crystal & functional & remark & formation energy [eV/atom] \\
\hline
t-Na$_3$PS$_4$ & revPBE & doubtful: it includes the strain energy of another functional's geometry & -0.84 \\